{"compound": "hBN with C on B(0,0) B(1,1) B(2,0) N(0,-1) N(0,0) N(1,1) at (+1, 0)% strain", "method": "ΔSCF with r2SCAN", "triplet energy relative to the ground state [eV]": 1.16}